Simulation summary

r²SCAN+rVV10 run on CuHg2GaSe4 [I-4] finished: Re ε_r at 633 nm wavelength = 9.4, imaginary dielectric function ε_2(633 nm) = 8.9
r2SCAN run on kyanite-type Al₂GeO₅ finished: ⟨V_Bader⟩(Al) = 3.2 Å^3, ⟨V_Bader⟩(Ge) = 7.5 Å^3, ⟨V_Bader⟩(O) = 12.7 Å^3
r²SCAN+U run on NaSc₂UO₆ [R3, No. 146] finished: energy above the convex hull = 78 meV atom⁻¹, crystal density = 5.70 g/cm³
r2SCAN run on Ba₂Pd₇ [R-3m, No. 166] finished: absorption cross section per particle volume (C_abs/V) for a small sphere immersed in water, 400 to 700 nm = 17 μm²/μm³, absorption cross section per particle volume (C_abs/V) for a small sphere immersed in water, 700 to 1350 nm = 5.5 μm²/μm³